Computed values

We ran r2SCAN on In3P2As (P-3m1) (+1% uniaxial strain along [0001], other dimensions held) and found that its density of states within about 0.2 eV of the Fermi level is 0.454 states/eV per atom, its Drude plasma energy (mean over directions) is 5.720 eV, its Drude plasma energy (in the basal plane) is 5.827 eV, its Drude plasma energy (along c) is 5.501 eV, its resistivity times mean free path, ρλ (mean over directions) is 12.20 10⁻¹⁶ Ω m² and its resistivity times mean free path, ρλ (in the basal plane) is 11.91 10⁻¹⁶ Ω m².
When Co2IrNb (P4/mmm) (-0.8% biaxial strain in the (110) plane) is calculated with LDA, the density of states within about 0.2 eV of the Fermi level is 0.856 states/eV per atom, the mean Fermi velocity is 3.190 10⁵ m/s, the energy relative to the unstrained cell is 3.125 meV/atom and the mean in-plane stress, positive in tension is -4.882 GPa.
When AlPd (Pm-3m) (on the lattice of PdCu) is calculated with OFR2, the density of states within about 0.2 eV of the Fermi level is 0.300 states/eV per atom and the mean Fermi velocity is 10.62 10⁵ m/s.
When Mn2HgCdTe4 (P3m1) is calculated with PBEsol+SOC (remark: not the ground state), the density of states within about 0.2 eV of the Fermi level is 0.054 states/eV per atom, the largest spin moment on one atom is 4.329 μB and the largest orbital moment on one atom, in size is 0.024 μB.
When Zr3TiP2Te4 (Pm) is calculated with r2SCAN+rVV10, the density of states within about 0.2 eV of the Fermi level is 0.384 states/eV per atom.
We ran r2SCAN+D3(BJ) on Nb4C2SeSTe2 (Cm) (+1.5% biaxial strain in the (100) plane, other dimensions held) and found that its density of states within about 0.2 eV of the Fermi level is 0.182 states/eV per atom, its energy relative to the unstrained cell is 7.207 meV/atom and its mean in-plane stress, positive in tension is 4.192 GPa.
When orthorhombic RuB2 (-0.5% biaxial strain in the (100) plane) is calculated with vdW-DF3-opt1, the density of states within about 0.2 eV of the Fermi level is 0.221 states/eV per atom, the energy relative to the unstrained cell is 1.026 meV/atom and the mean in-plane stress, positive in tension is -3.328 GPa.
We ran HSE12s on Ti6Zn2As (P-62m) and found that its density of states within about 0.2 eV of the Fermi level is 0.600 states/eV per atom.
We ran BEEF-vdW on WTiSSe3 (P3m1) and found that its density of states within about 0.2 eV of the Fermi level is 0.355 states/eV per atom.
When Zr3Mg (P-6m2) is calculated with HSE06, the density of states within about 0.2 eV of the Fermi level is 0.651 states/eV per atom and the mean Fermi velocity is 3.537 10⁵ m/s.
We ran PBEsol on Ni2PdHfGe2 (P4mm) (+2% biaxial strain in the (001) plane) and found that its density of states within about 0.2 eV of the Fermi level is 0.966 states/eV per atom, its Drude plasma energy (mean over directions) is 3.677 eV, its Drude plasma energy (in the basal plane) is 4.015 eV, its resistivity times mean free path, ρλ (mean over directions) is 10.74 10⁻¹⁶ Ω m², its resistivity times mean free path, ρλ (in the basal plane) is 9.392 10⁻¹⁶ Ω m² and its energy relative to the unstrained cell is 4.384 meV/atom.
We ran r2SCAN+SOC on Pd3ScMg2 (P4/mmm) (+3% uniaxial strain along [110]) and found that its density of states within about 0.2 eV of the Fermi level is 0.389 states/eV per atom and its uniaxial stress, positive in tension is 3.747 GPa.
When Al3Si (Pm-3m) (on the lattice of Al3Ge) is calculated with r2SCAN (remark: doubtful), the density of states within about 0.2 eV of the Fermi level is 0.434 states/eV per atom and the mean Fermi velocity is 10.42 10⁵ m/s.
When WYO4 (Cmmm) (-2% biaxial strain in the (001) plane) is calculated with LAK, the density of states within about 0.2 eV of the Fermi level is 0.405 states/eV per atom.
We ran r2SCAN on Y3MgN (Pmmm) and found that its density of states within about 0.2 eV of the Fermi level is 0.683 states/eV per atom, its Drude plasma energy (mean over directions) is 2.791 eV and its resistivity times mean free path, ρλ (mean over directions) is 23.98 10⁻¹⁶ Ω m².
We ran LDA on Pt3Ir5 (P4/mmm) and found that its density of states within about 0.2 eV of the Fermi level is 1.284 states/eV per atom.
When TiMoCN (P4mm) is calculated with HSEsol+SOC, the density of states within about 0.2 eV of the Fermi level is 0.389 states/eV per atom.
We ran PBEsol on CuLa2Sr (P4mm) and found that its density of states within about 0.2 eV of the Fermi level is 1.128 states/eV per atom, its mean Fermi velocity is 2.693 10⁵ m/s, its shear modulus (Hill average) is 17.37 GPa, its Young's modulus (Hill average) is 43.14 GPa, its elastic constant C11 is 60.78 GPa and its elastic constant C12 is 10.79 GPa.
When W3MoRu2 (P4/mmm) (on the lattice of Nb3MoRu2) is calculated with HSE06, the density of states within about 0.2 eV of the Fermi level is 0.907 states/eV per atom.
We ran PBEsol on Pd3CdMgSi (R3m) (-0.8% uniaxial strain along [1-100]) and found that its density of states within about 0.2 eV of the Fermi level is 0.209 states/eV per atom, its energy relative to the unstrained cell is 0.529 meV/atom and its uniaxial stress, positive in tension is -1.327 GPa.
We ran LDA on Ag3Pd (Pm-3m) (remark: doubtful) and found that its density of states within about 0.2 eV of the Fermi level is 0.277 states/eV per atom.
We ran PBEsol on SnNiPd (P42/mmc) and found that its density of states within about 0.2 eV of the Fermi level is 0.550 states/eV per atom, its shear modulus (Hill average) is 42.91 GPa, its Young's modulus (Hill average) is 116.7 GPa, its elastic constant C11 is 225.2 GPa, its elastic constant C12 is 45.65 GPa and its elastic constant C13 is 130.1 GPa.
We ran r2SCAN+D3(BJ) on ZnAu2SiO4 (I-4) (on the lattice of Ag2ZnSiO4) and found that its density of states within about 0.2 eV of the Fermi level is 0.422 states/eV per atom.
When WC-type RuB is calculated with rev-vdW-DF2, the density of states within about 0.2 eV of the Fermi level is 0.282 states/eV per atom and the mean Fermi velocity is 6.518 10⁵ m/s.
We ran vdW-DF3-opt1 on SnCoCuAu (P3m1) (at 5 GPa) and found that its density of states within about 0.2 eV of the Fermi level is 0.609 states/eV per atom and its mean Fermi velocity is 3.649 10⁵ m/s.
When Zn5Sr (F-43m) is calculated with LDA (remark: doubtful), the density of states within about 0.2 eV of the Fermi level is 0.433 states/eV per atom.
When Zn4CdHf (P4/mmm) is calculated with PBEsol, the density of states within about 0.2 eV of the Fermi level is 0.299 states/eV per atom, the Drude plasma energy (mean over directions) is 5.172 eV, the Drude plasma energy (in the basal plane) is 5.494 eV, the Drude plasma energy (along c) is 4.461 eV, the resistivity times mean free path, ρλ (mean over directions) is 14.09 10⁻¹⁶ Ω m² and the resistivity times mean free path, ρλ (in the basal plane) is 12.47 10⁻¹⁶ Ω m².
We ran rev-vdW-DF2 on TiZr2TaN4 (Pmm2) and found that its density of states within about 0.2 eV of the Fermi level is 0.377 states/eV per atom.
When PtAuScMg (P4mm) is calculated with PBEsol, the density of states within about 0.2 eV of the Fermi level is 0.448 states/eV per atom, the mean Fermi velocity is 6.820 10⁵ m/s, the shear modulus (Hill average) is 39.07 GPa, the Young's modulus (Hill average) is 105.1 GPa, the elastic constant C11 is 140.2 GPa and the elastic constant C12 is 105.7 GPa.
We ran AM05 on Ru6Hf2C (Fm-3m) and found that its density of states within about 0.2 eV of the Fermi level is 1.037 states/eV per atom.
When TiNbC (Pmmn) is calculated with HSE06, the density of states within about 0.2 eV of the Fermi level is 0.474 states/eV per atom.
When PtRuO4 (Cmmm) (-1.2% biaxial strain in the (001) plane) is calculated with HSE06 (remark: doubtful: the run may have ended in a false, metastable or unconverged electronic or spin state), the density of states within about 0.2 eV of the Fermi level is 0.206 states/eV per atom.